Simulation summary

rocksalt SrS / r2SCAN meta-GGA / thermal pressure coefficient at room temperature (r2SCAN) 2.01 MPa/K / r2SCAN adiabatic barocaloric coefficient dT/dp at room temperature 8.2 K/GPa
AcB2C2 (space group P4/mbm, no. 127) / r2SCAN meta-GGA / thermal pressure coefficient at room temperature (r2SCAN) 2.06 MPa/K
KLaO2 (potassium lanthanum oxide) (space group R-3m, no. 166) / r2SCAN meta-GGA / thermal pressure coefficient at room temperature (r2SCAN) 2.95 MPa/K / r2SCAN magnitude of the isochore slope ∂p/∂T at room temperature 2.95 MPa/K